PBE+D3(BJ) gives the (110) face of tetragonal AgGaS2 (14.0 Å film) an ionization potential (IP) of 5.82 eV. PBE predicts that the (100) face of BaSrHf2O6 (space group I-42m) (8.8 Å film) has an E_surf of 1.17 J m⁻².